DFT results

[DFT (PBEsol)] CsRbGaInO4 in P2/m: me* = 0.28 m₀